Within DFT (PBEsol), the (100) facet of CaO$_{2}$ (calcium dioxide) [#33] (t$_{film}$ = 10.5 Å) is found to have an ionization potential of 4.16 eV.
Within PBEsol+D3(BJ), ordered InP$_{0.75}$As$_{0.25}$ (11$\bar{2}$0) [#160] (t$_{film}$ = 8.4 Å) is found to have an ionization potential of 5.12 eV.
Within HISS, ordered AlP$_{0.8}$As$_{0.2}$ (010) [#8] (t$_{film}$ = 7.8 Å) is found to have an ionization potential of 6.51 eV.
The (001) surface of Y2Te3 [Fddd] (12.9 Å film) was studied in HISS, where its ionization potential equals 5.71 eV.
BiInSe$_{3}$ (100) [#62] (t$_{film}$ = 4.9 Å) was studied in hybrid DFT (HSE06), where its ionization potential equals 5.98 eV.
Within hybrid DFT (HSE06), MgAg$_{2}$GeS$_{4}$ (100) [#82] (t$_{film}$ = 11.3 Å) is found to have an ionization potential of 6.77 eV.
Within DFT (PBEsol), Li2UTe3 (010) [No. 12] (thickness t = 12.7 Å) is found to have an ionization potential of 4.20 eV.
A (11-20) film of SrIn2SnO6 (about 11 Å thick (on the ordered crystal's own axes)) was studied in WC, where its ionization potential equals 6.50 eV.
Within hybrid DFT (HSE06), MgMn$_{2}$F$_{6}$ (0001) [#148] (t$_{film}$ = 5.1 Å) is found to have an ionization potential of 7.88 eV.
ordered Sn$_{0.4}$Ge$_{0.6}$Se$_{0.4}$Te$_{0.6}$ (11$\bar{2}$0) [#160] (t$_{film}$ = 4.2 Å) was studied in hybrid DFT (HSE06), where its ionization potential equals 5.15 eV.
A sheet of CuBiSeTe [R-3m] (2 layers) was studied in DFT (LDA), where its ionization potential equals 5.17 eV.
Al$_{2}$NP (010) [#8] (t$_{film}$ = 6.9 Å) was studied in HISS, where its ionization potential equals 6.22 eV.
The (100) facet of MgTiO$_{3}$ (magnesium titanium trioxide) [#2] (t$_{film}$ = 10.0 Å) was studied in r²SCAN+D3(BJ), where its ionization potential equals 5.85 eV.
Within hybrid DFT (HSE06), Ag$_{2}$HgGeS$_{3}$Te (010) [#8] (t$_{film}$ = 4.0 Å) is found to have an ionization potential of 6.24 eV.
Within DFT (PBEsol), the (11-20) surface of RbSnInCl6 [P312] (10.6 Å film) is found to have an ionization potential of 6.66 eV.
Within N12-SX, Ca$_{2}$MgSbBi (100) [#36] (t$_{film}$ = 9.4 Å) is found to have an ionization potential of 3.77 eV.